First-principles data

| compound | space group | system | method | remark | result |
|---|---|---|---|---|---|
| ZnInGaO4 (indium gallium zinc oxide) | R3m | substitutional Pb impurity at the Ga site, modeled as ordered, 1 x 10^20 defects per cm^3 of charge +1, ignoring phonon scattering by free carriers, mean over all directions | r2SCAN + T-matrix and Boltzmann transport | this method missed its lab check on dopants that give free carriers; the defect's scattering is probably a little low; the real, disordered material conducts heat much less well; probably a little high, from the phonon mesh | drop in κ_lat at T = 300 K 24 %; Δ(1/κ) at 300 K 14 m K/kW |
| wurtzite AlN | P63mc | Y on Al's site next to a vacancy of N, charge 0, spin 1/2, about Cs symmetry, nucleus: N with 3 Al at 1.86 to 1.87 Å and 1 Y at 2.26 Å, 2.26 Å from the atom with the most spin | r2SCAN on HSE06 geometries | in a test radical the isotropic part was over 25% off the all-electron value | ¹⁴N isotropic hyperfine coupling constant 0.97 MHz; ¹⁴N anisotropic hyperfine constant b (A∥ = a + 2b) 0.90 MHz |
| rutile TiO2 | P42/mnm | Pt on Ti's site, charge +2, spin 1, about C1 symmetry, nucleus: O with 3 Ti at 1.91 to 2.00 Å, 2.77 Å from the atom with the most spin, mean of 2 alike | r2SCAN on HSE06 geometries | - | ∫(ρ↑ − ρ↓) dV over the atom's Voronoi cell 0.019 electrons |
| gaseous Pt(OH)(Me-amd) | - | name: (N,N'-dimethylacetamidinato)(hydroxo)platinum | binary-encounter-Bethe (BEB) theory on G0W0 levels//ωB97X-D3(BJ) | not checked against measurements | total ionization cross section at an incident electron energy of 8 eV 0.0308 Å²; total ionization cross section at an incident electron energy of 10 eV 1.03 Å²; total ionization cross section at an incident electron energy of 12 eV 2.52 Å²; total ionization cross section at an incident electron energy of 15 eV 5.18 Å²; total ionization cross section at an incident electron energy of 20 eV 10.5 Å²; total ionization cross section at an incident electron energy of 30 eV 18.1 Å² |
| bare Co(0001) | - | surface Co atom (bonded to 9 Co, and to Cl of the adsorbate; 0.1 Å above the adsorbate-free surface's top heavy atom; one of 9 alike) beside reacted PCl3 (split into P (on Co) and 3 × Cl (on Co)), coverage 1.19 per nm² | PBEsol ΔSCF on r2SCAN+rVV10 geometries | its lab check passed, but had no case like this; its calibration, in a metal, may not carry over; other products may be lower; about the mean of a spin-split line | Co 2p3/2 binding energy (referenced to the Fermi level, calibrated to one measured line) 778.15 eV |
| amorphous SiO2 surface with 4.1 OH groups per nm² | - | band of the Si-O stretch of OH bonded to Si (mixed with the motion of the slab's own bonds; 4 modes per cell) at the reacting site before the step O-H* + SiMe3(OMe) → O-SiMe2(OMe)* + CH4, simulation cell of 1.5 nm² | r2SCAN+rVV10 | not checked against measurements; one small patch, and a learned potential made the glass | integrated IR absorption intensity per cell, polarised along the surface normal 240 km/mol |
| aqueous conversion of [La(C5H7O2)(OH)(H2O)4]⁺ (distorted pentagonal bipyramidal, singlet, ligand bound by 2 carbonyl O) to [La(C5H7O2)(OH)(H2O)3]⁺ (trigonal prismatic, singlet, ligand bound by 2 carbonyl O) | - | balanced by liquid water; ligand, in any protonation state: acetylacetonate | LC-ωPBE-D3(BJ)/SMD//B3LYP-D4 with no outer waters | not checked against measurements | ΔG°(25 °C) -0.6 kJ mol⁻¹ |
| gas-phase formation of WO(OH)4 and HCl from WO(OH)3Cl and H2O by protonolysis | - | - | PBE0-D3(BJ)//ωB97X-D3(BJ) | the same calculation in ωB97M-V missed its lab check on transition metals' reaction enthalpies | ΔH of reaction at 298 K 28.1 kJ mol⁻¹ |